Simulation summary

| compound | symmetry | case | theory | remark | result |
|---|---|---|---|---|---|
| CaNiO$_{3}$ | P6$_{3}$mc, #186 | holes | r2SCAN+U + SOC | - | Seebeck coefficient at 900 K (doping 1e+18 per cm³) 708 μV/K; Seebeck coefficient at 900 K (doping 1e+19 per cm³) 511 μV/K; Seebeck coefficient at 900 K (doping 1e+20 per cm³) 315 μV/K; Seebeck coefficient at 900 K (doping 1e+21 per cm³) 140 μV/K |
| Pb3TiO6 | Cmc21 | holes | HSE06 + SOC | - | Seebeck coefficient at 900 K (doping 1e+18 per cm³) 722 μV/K; Seebeck coefficient at 900 K (doping 1e+19 per cm³) 524 μV/K; Seebeck coefficient at 900 K (doping 1e+20 per cm³) 326 μV/K; Seebeck coefficient at 900 K (doping 1e+21 per cm³) 129 μV/K |
| Cs$_{2}$Ni$_{3}$S$_{4}$ | P6$_{3}$/mmc, #194 | holes | HSE06 + SOC | - | Seebeck coefficient at 900 K (doping 1e+18 per cm³) 728 μV/K; Seebeck coefficient at 900 K (doping 1e+19 per cm³) 530 μV/K; Seebeck coefficient at 900 K (doping 1e+20 per cm³) 331 μV/K; Seebeck coefficient at 900 K (doping 1e+21 per cm³) 136 μV/K |
| CaTi2O4-type MgAl$_{2}$O$_{4}$ | - | conduction-band electrons | HSE06 + SOC | - | Seebeck coefficient at 900 K (doping 1e+18 per cm³) -510 μV/K; Seebeck coefficient at 900 K (doping 1e+19 per cm³) -314 μV/K; Seebeck coefficient at 900 K (doping 1e+20 per cm³) -137 μV/K |
| ZnInGaO$_{4}$ | R3m, #160 | conduction-band electrons | r2SCAN + SOC | - | Seebeck coefficient at 900 K (doping 1e+18 per cm³) -449 μV/K; Seebeck coefficient at 900 K (doping 1e+19 per cm³) -256 μV/K; Seebeck coefficient at 900 K (doping 1e+20 per cm³) -97 μV/K |
| NaSmSe$_{2}$ | R-3m, #166 | conduction-band electrons | r2SCAN + SOC | - | Seebeck coefficient at 900 K (doping 1e+18 per cm³) -670 μV/K; Seebeck coefficient at 900 K (doping 1e+19 per cm³) -472 μV/K; Seebeck coefficient at 900 K (doping 1e+20 per cm³) -277 μV/K; Seebeck coefficient at 900 K (doping 1e+21 per cm³) -112 μV/K |
| Bi$_{2}$OSe$_{2}$ | Cmc2$_{1}$, #36 | conduction-band electrons | r2SCAN + SOC | The undoped crystal's own electrons and holes change the coefficient by 10 μV/K or more up to 10¹⁸ per cm³ at 900 K, and the second set's often at heavier doping and lower temperature too. Those values hang on the gap, and on giving electrons and holes the same relaxation time. r2SCAN usually makes a gap too narrow. HSE06 gives these bands a gap of 0.79 eV | Seebeck coefficient at 900 K (doping 1e+18 per cm³) -271 μV/K; Seebeck coefficient at 900 K (doping 1e+19 per cm³) -290 μV/K; Seebeck coefficient at 900 K (doping 1e+20 per cm³) -150 μV/K; Seebeck coefficient at 900 K (doping 1e+21 per cm³) -100 μV/K |
| 1:2 ordered perovskite Ba$_{3}$CaNb$_{2}$O$_{9}$ | - | conduction-band electrons | HSE06 + SOC | - | Seebeck coefficient at 900 K (doping 1e+18 per cm³) -763 μV/K; Seebeck coefficient at 900 K (doping 1e+19 per cm³) -565 μV/K; Seebeck coefficient at 900 K (doping 1e+20 per cm³) -368 μV/K; Seebeck coefficient at 900 K (doping 1e+21 per cm³) -180 μV/K |
| SrCuSbOSe2 | P21/m | holes | HSE06 + SOC | - | Seebeck coefficient at 900 K (doping 1e+18 per cm³) 767 μV/K; Seebeck coefficient at 900 K (doping 1e+19 per cm³) 568 μV/K; Seebeck coefficient at 900 K (doping 1e+20 per cm³) 370 μV/K; Seebeck coefficient at 900 K (doping 1e+21 per cm³) 175 μV/K |
| Ba$_{2}$AlSbO$_{6}$ | Fm-3m, #225 | conduction-band electrons | r2SCAN + SOC | - | Seebeck coefficient at 900 K (doping 1e+18 per cm³) -475 μV/K; Seebeck coefficient at 900 K (doping 1e+19 per cm³) -280 μV/K; Seebeck coefficient at 900 K (doping 1e+20 per cm³) -113 μV/K |
| rhombohedral KNbO$_{3}$ | - | conduction-band electrons | r2SCAN + SOC | - | Seebeck coefficient at 900 K (doping 1e+18 per cm³) -773 μV/K; Seebeck coefficient at 900 K (doping 1e+19 per cm³) -575 μV/K; Seebeck coefficient at 900 K (doping 1e+20 per cm³) -378 μV/K; Seebeck coefficient at 900 K (doping 1e+21 per cm³) -193 μV/K |
| Cs2PdH4 | P42/mnm | electrons | HSE06 + SOC | - | Seebeck coefficient at 900 K (doping 1e+18 per cm³) -730 μV/K; Seebeck coefficient at 900 K (doping 1e+19 per cm³) -532 μV/K; Seebeck coefficient at 900 K (doping 1e+20 per cm³) -336 μV/K; Seebeck coefficient at 900 K (doping 1e+21 per cm³) -155 μV/K |
| CaMgGe$_{2}$O$_{6}$ | C2/c, #15 | holes | r2SCAN + SOC | - | Seebeck coefficient at 900 K (doping 1e+18 per cm³) 778 μV/K; Seebeck coefficient at 900 K (doping 1e+19 per cm³) 580 μV/K; Seebeck coefficient at 900 K (doping 1e+20 per cm³) 381 μV/K; Seebeck coefficient at 900 K (doping 1e+21 per cm³) 182 μV/K |
| IrP$_{2}$ | P2$_{1}$/c, #14 | conduction-band electrons | r2SCAN + SOC | The undoped crystal's own electrons and holes change the coefficient by 10 μV/K or more up to 10¹⁸ per cm³ at 600 K and up to 10¹⁹ at 900 K, and the second set's often at heavier doping and lower temperature too. Those values, of which some even have their sign reversed, hang on the gap, and on giving electrons and holes the same relaxation time. r2SCAN usually makes a gap too narrow. HSE06 gives these bands a gap of 1.17 eV | Seebeck coefficient at 900 K (doping 1e+18 per cm³) 13 μV/K; Seebeck coefficient at 900 K (doping 1e+19 per cm³) -394 μV/K; Seebeck coefficient at 900 K (doping 1e+20 per cm³) -242 μV/K; Seebeck coefficient at 900 K (doping 1e+21 per cm³) -97 μV/K |
| CdGeAsP | Cc | holes | HSE06 + SOC | - | Seebeck coefficient at 900 K (doping 1e+18 per cm³) 613 μV/K; Seebeck coefficient at 900 K (doping 1e+19 per cm³) 420 μV/K; Seebeck coefficient at 900 K (doping 1e+20 per cm³) 245 μV/K; Seebeck coefficient at 900 K (doping 1e+21 per cm³) 114 μV/K |
| Rb2CuVS4 | Fddd | electrons | r2SCAN + SOC | The undoped crystal's own electrons and holes change the coefficient by 10 μV/K or more up to 10¹⁸ per cm³ at 900 K, and the second set's often at heavier doping and lower temperature too. Those values hang on the gap, and on giving electrons and holes the same relaxation time. r2SCAN usually makes a gap too narrow. HSE06 gives these bands a gap of 2.32 eV | Seebeck coefficient at 900 K (doping 1e+18 per cm³) -731 μV/K; Seebeck coefficient at 900 K (doping 1e+19 per cm³) -593 μV/K; Seebeck coefficient at 900 K (doping 1e+20 per cm³) -395 μV/K; Seebeck coefficient at 900 K (doping 1e+21 per cm³) -198 μV/K |